First-principles data

When a Ga atom (bonded to 5 O; 3.30 Å from the defect) at an O vacancy holding one H (charge +1; as H on metal; the missing O was bonded to 3 Ga; nearest metals Ga at 1.7 Å, Ga at 2.3 Å, Ga at 2.5 Å, Ga at 2.9 Å and Ga at 3.3 Å) in amorphous Ga-Zn oxide (Ga:Zn = 5:1) is calculated with LAK on r2SCAN geometries (remark: such values missed their lab check; a learned potential made the glass), the ⁷¹Ga C_Q is 20.3 MHz.
We ran LAK on r2SCAN geometries on a Ga atom (bonded to 4 O; 3.74 Å from the defect) at interstitial H (charge +1; as a hydroxyl; nearest metals Ga at 2.3 Å, Ga at 2.5 Å, Ga at 2.6 Å, Ga at 3.0 Å and Ga at 3.2 Å) in amorphous In-Ga mixed oxide with a molar In-to-Ga ratio of 1:5 (remark: such values missed their lab check; a learned potential made the glass) and found that its ⁷¹Ga C_Q is 23.6 MHz.
We ran HSE06 on r2SCAN geometries on a Ga atom (bonded to 4 O; 3.56 Å from the defect) at an O vacancy (charge +2; the missing O was bonded to 3 Ga; nearest metals Ga at 2.4 Å, Ga at 2.8 Å, Ga at 2.9 Å, Ga at 3.2 Å and Ga at 3.3 Å) in amorphous multicomponent oxide with In, Ga and Zn cations in a mole ratio of 1:4:1 (remark: such values missed their lab check; a learned potential made the glass; includes a lasting rearrangement of the glass; the sign means little, as η is near 1) and found that its ⁷¹Ga C_Q is -20.6 MHz.
We ran LAK on r2SCAN geometries on a Ga atom (bonded to 4 O; 2.96 Å from the defect) at an O vacancy holding one H (charge +1; as H on metal; the missing O was bonded to 3 Ga; nearest metals Ga at 1.7 Å, Ga at 2.1 Å, Ga at 3.0 Å, Ga at 3.0 Å and Zn at 3.1 Å) in amorphous Ga-Zn mixed oxide with a molar Ga-to-Zn ratio of 2:1 (remark: such values missed their lab check; a learned potential made the glass) and found that its ⁷¹Ga C_Q is 26.2 MHz.
When a Ga atom (bonded to 4 O at 1.81 to 1.87 Å) in amorphous In-Ga mixed oxide with a molar In-to-Ga ratio of 1:2 (pristine structure from quench run 7) is calculated with DFT-r2SCAN (remark: such values missed their lab check; a learned potential made the glass), the ⁷¹Ga C_Q is -14.9 MHz and the EFG tensor asymmetry is 0.45.
We ran HSE06 on r2SCAN geometries on a Ga atom (bonded to 6 O; 3.91 Å from the defect) at an O vacancy (charge +2; the missing O was bonded to 3 Ga; nearest metals Ga at 1.6 Å, Ga at 2.1 Å, Ga at 2.2 Å, Ga at 3.1 Å and Ga at 3.3 Å) in a-Ga$_2$O$_3$ (remark: such values missed their lab check; a learned potential made the glass; includes a lasting rearrangement of the glass) and found that its ⁷¹Ga C_Q is -11.8 MHz.
We ran HSE06 on r2SCAN geometries on a Ga atom (bonded to 4 O; 2.70 Å from the defect) at interstitial H (charge -1; as a hydroxyl; nearest metals Ga at 2.3 Å, Ga at 2.6 Å, Zn at 2.6 Å, Ga at 2.7 Å and In at 2.9 Å) in amorphous In-Ga-Zn oxide (In:Ga:Zn = 3:2:1) (remark: such values missed their lab check; a learned potential made the glass; it may ionize in a larger cell; metals trap two of the electrons, and in HSE06 such forms are almost never as stable as charge +1) and found that its ⁷¹Ga C_Q is 14.1 MHz.
We ran HSE06 on r2SCAN geometries on a Ga atom (bonded to 4 O at 1.83 to 1.87 Å) in amorphous Ga-Zn mixed oxide with a molar Ga-to-Zn ratio of 1:2 (pristine structure from quench run 3) (remark: such values missed their lab check; a learned potential made the glass; the sign means little, as η is near 1) and found that its ⁷¹Ga C_Q is -10.0 MHz.
When a Ga atom (bonded to 4 O; 3.34 Å from the defect) at an O vacancy (charge +2; the missing O was bonded to 2 Ga and 1 Zn; nearest metals Ga at 2.7 Å, Ga at 3.2 Å, Ga at 3.3 Å, Zn at 3.4 Å and Ga at 3.5 Å) in amorphous Ga-Zn mixed oxide with a molar Ga-to-Zn ratio of 1:1 is calculated with DFT-r2SCAN (remark: such values missed their lab check; a learned potential made the glass; includes a lasting rearrangement of the glass), the ⁷¹Ga C_Q is 25.5 MHz and the EFG tensor asymmetry is 0.58.
When a Ga atom (with a share of the trapped electrons; neighbours O at 1.88, 1.90 and 2.01 Å; nearest metal Ga at 2.64 Å; 1.57 Å from the defect) at an O vacancy (charge 0; the missing O was bonded to 1 In and 2 Ga; nearest metals Ga at 1.6 Å, Ga at 1.6 Å, In at 2.3 Å, Ga at 3.5 Å and Ga at 3.8 Å) in amorphous multicomponent oxide with In, Ga and Zn cations in a mole ratio of 2:3:1 is calculated with HSE06 on r2SCAN geometries (remark: such values missed their lab check; a learned potential made the glass; the sign means little, as η is near 1), the ⁷¹Ga C_Q is -21.5 MHz and the EFG tensor asymmetry is 0.99.
When a Ga atom (bonded to 5 O; to 6 O without the defect; 2.26 Å from the defect) at an O vacancy (charge 0; the missing O was bonded to 1 In and 2 Ga; nearest metals In at 1.4 Å, Ga at 1.8 Å, Ga at 2.3 Å, In at 3.5 Å and In at 3.5 Å) in amorphous multicomponent oxide with In, Ga and Zn cations in a mole ratio of 3:1:1 is calculated with DFT-r2SCAN (remark: such values missed their lab check; a learned potential made the glass; it may ionize in a larger cell), the ⁷¹Ga C_Q is 19.2 MHz and the EFG tensor asymmetry is 0.28.